According to PBE0-D3(BJ) on r2SCAN+rVV10 geometries, one Kr atom in amorphous Y2Si2O7 network (at one cell's lowest site, centred 2.5 Å from the nearest atom of the undisturbed glass, closest contact Kr to O 2.76 Å) (remark: not checked against measurements; a learned potential made the glass) has a gas insertion energy E_ins (w.r.t. the free gas, negative for binding) of 0.73 eV. At the DFT-HSE06 level, Nb_Si in 4H-SiC (P6_3mc) (4H polytype, charge 0, spin 1/2, on the quasi-cubic site of Si, about C1 symmetry, nucleus: C with 3 Si at 1.86 to 1.87 Å and 1 Nb at 2.12 Å, 2.12 Å from the atom with the most spin) (remark: not fully relaxed) shows a ¹³C hyperfine A-tensor eigenvalue closest to zero of -12.3 MHz, a ¹³C hyperfine principal value A_2 (intermediate in magnitude) of -15.1 MHz, a ¹³C hyperfine principal value A_zz (largest in magnitude) of -16.9 MHz and a core-polarization contribution to the ¹³C isotropic hyperfine coupling constant of 0.98 MHz. At the RPBE level, migration of oxygen in the plane of the coincidence interface between Ir(111) and the Ti-terminated (111) face of TiN (matched at 16:13 surface cells, rotated by 13.9°, TiN strained by 0.8% and 0.8%) (remark: the same calculation in r2SCAN missed its lab check; an idealized interface) shows an energy penalty for interstitial occupancy by O relative to its most stable state there of 0.00 eV. According to DFT-r2SCAN, an H atom (neighbours In at 1.90 Å (which has 5 O), In at 2.38 Å (5 O); nearest O at 2.44 and 2.46 Å; H at 1.48 Å) at two interstitial H from a split H2 (charge 0; as one H on metal and a hydroxyl; the metals nearest to either H are In at 1.9 Å, In at 2.4 Å, Ga at 2.4 Å, In at 2.5 Å and In at 2.9 Å) in amorphous indium gallium oxide with an atomic In:Ga ratio of 3:1 (remark: such values missed their lab check, which had only other elements; a learned potential made the glass) has a ²H quadrupole coupling constant C_Q of 0.034 MHz and an electric field gradient asymmetry parameter of 0.50. According to r2SCAN+rVV10, one V atom on free-standing monolayer 1H-MoS2 with Re in place of one Mo (remark: not checked against measurements; assumes that the spin changes freely; a lower state that displaces an atom of the sheet isn't counted) has an out-of-plane migration barrier through the layer, starting at the deepest site of 1.88 eV. According to LAK on r2SCAN geometries, an O atom (bonded to 3 In and 1 Zn; to 3 In and 2 Zn without the defect; 2.33 Å from the defect) at an O vacancy (charge +2; the missing O was bonded to 3 In and 1 Ga; nearest metals In at 2.2 Å, In at 2.3 Å, In at 2.5 Å, Ga at 2.6 Å and Ga at 3.1 Å) in amorphous multicomponent oxide with In, Ga and Zn cations in a mole ratio of 2:1:3 (remark: such values missed their lab check; a learned potential made the glass; the sign means little, as η is near 1) has a ¹⁷O quadrupole coupling C_Q (eQV_zz/h) of -2.02 MHz. According to DFT-r2SCAN, a Ga atom (bonded to 4 O; to 5 O without the defect; 3.04 Å from the defect) at interstitial H (charge +1; as a hydroxyl; nearest metals In at 2.3 Å, In at 2.6 Å, In at 2.7 Å, In at 2.7 Å and Ga at 3.0 Å) in amorphous indium gallium oxide with an atomic In:Ga ratio of 2:1 (remark: such values missed their lab check; a learned potential made the glass) has a ⁷¹Ga quadrupolar coupling constant C_Q of 19.3 MHz and an electric field gradient asymmetry parameter of 0.89. According to HSE06+D3(BJ)//r2SCAN+rVV10, Al_4 on hydroxylated m-HfO2(-111) (2.3 terminal and 2.3 bridging OH groups per nm²) (lowest form found, unreacted with the surface) (remark: the same calculation in r2SCAN+rVV10 missed its lab check; rests on an intact structure that is metastable against reacting with the surface) has a binding energy relative to separate adsorbed clusters of 2 and 2 atoms (positive if bound) of 1.47 eV.